First-principles data

With r2SCAN+rVV10, we obtain for an unsupported (0001) slab of corundum-type α-Al2O3 (space group R-3c) containing 8 cation layers (indexed on a 4.8 × 4.8 × 13.0 Å cell, with 3 H2O taken up on each face per 20 Å² cell) (remark: the same calculation in HSE06 missed its lab check; sensitive to the arrangement of H; the k-mesh can miss a band edge) an E_vac − E_VBM(bulk) averaged over both surfaces of 5.71 eV.
Calculations on the Σ5 (310)[001] symmetric tilt grain boundary in CsCl-type RuAl containing interstitial O (one solute atom per 0.84 nm²) with DFT (PBEsol) (remark: not checked against measurements) yield a Δ(2γ_int) per solute atom in the Rice-Wang model, solute in the as-cleaved position (negative = embrittling) of -0.56 eV.
With transition-state theory on HSE06-D3(BJ)//r2SCAN+rVV10, we obtain for the reaction Ru(tmm)(CO)3 → Ru(tmm)(CO)2* + CO (Ru(tmm)(CO)3 = tricarbonyl(trimethylenemethane)ruthenium) at a full inhibitor layer of trimethoxy(phenyl)silane (bound by SiPh(OMe)3 + H* → SiC8H11O2* + CH4O; 2.1 per nm²) on amorphous SiO2 with 4.1 OH/nm² (1.45 nm² cell, gas at 10 Pa) (remark: not checked against measurements; one patch of a glass that a learned potential made; the slab has a lower form; with estimated vibrations) a log10 of the net rate per site in s⁻¹ at 150 °C, ignoring competing reactions of -26.2, a log10 of the net rate per site in s⁻¹ at 250 °C, ignoring competing reactions of -21.5 and a log10 of the net rate per site in s⁻¹ at 350 °C, ignoring competing reactions of -18.3.
With rev-vdW-DF2, we obtain for the reaction Ru(CH3NC(CH3)NCH2)(Me-amd)* → Ru(Me-amd)* + CH3NC(CH3)NCH2* on Ru(10-11) (Me-amd: N,N'-dimethylacetamidinate) (remark: this method puts whole depositions too far uphill) an energy of reaction with all species adsorbed separately of 0.07 eV.
Calculations on the amorphous Al2O3/bixbyite In2O3(001) interface with one nearby O atom replaced by N (0.1 Å into the bixbyite In2O3 from interface 1) with DFT (r2SCAN) (remark: one site in one model; includes a wider rearrangement of the stack; the same calculation in HSE06 missed its lab check) yield a charge-transition level (+3/+2) above the valence band edge of bixbyite In2O3 of 0.76 eV, a charge-transition level (+3/0) above the valence band edge of bixbyite In2O3 of 0.71 eV and a charge-transition level (+2/0) above the valence band edge of bixbyite In2O3 of 0.68 eV.
With r2SCAN-D4//ωB97X-D3(BJ), we obtain for the reaction AlH2(OSiH3)(g) + e⁻ → AlH2⁺(g) + SiH3O⁻(g) + e⁻ (remark: not checked against measurements) a thermochemical onset at 0 K of 9.74 eV.
Calculations on the reaction BOH* → OH* + B* on Mo(111) with RPBE//rev-vdW-DF2 (remark: not checked against measurements) yield an energy of reaction with all species adsorbed separately of -0.06 eV.
Calculations on a Zn atom (bonded to 4 O at 1.87 to 2.13 Å) in InGaZnO4 quenched into the amorphous state at 3 K ps⁻¹ (defect-free, quenched sample 2) with DFT (r2SCAN) (remark: such values missed their lab check; a learned potential made the glass) yield a nuclear quadrupole coupling constant C_Q of ⁶⁷Zn of 27.7 MHz and a η (EFG) of 0.49.